First-principles data

HSE06 predicts that In incorporated on the W sublattice in 2H-tungsten diselenide (remark: further charges may be stable) has a trap level E_t − E_v (0/−1) of 0.66 eV and a trap depth E_c − E_t (0/−1) of 0.87 eV.

r2SCAN with HSE06 band edges gives La3GaO6 (lanthanum gallium oxide) (space group No. 36) a p-type pinning level above the valence band edge of 1.11 eV and an n-type Fermi-level limit below the conduction band edge of 0.97 eV.